Within rev-vdW-DF2, InSbGeTe4 (No. 160) is found to have a mean atomic volume of 30.4 A^3/atom.

Within AM05, cesium rubidium palladium hydride (CsRbPdH4) (No. 119) is found to have a mean atomic volume of 23.4 A^3/atom.